DFT results

[RPBE ΔSCF on r2SCAN+rVV10 geometries] bare Pt(111), surface Pt atom (bonded to 9 Pt, and to Cl of the adsorbate; level with the adsorbate-free surface's top heavy atom; one of 4 alike) beside the adsorbed product of the step SiH2Cl2 → SiH2Cl* + Cl*, coverage 0.94 per nm² (remark: its lab check passed, but had no case like this; the program warned about the relaxation's electronic state; the product may have lower forms): Pt 4f7/2 BE (vs. E_F, one-point calibration to experiment) = 70.95 eV, XPS chemical shift of Pt 4f7/2 from the substrate component = -0.11 eV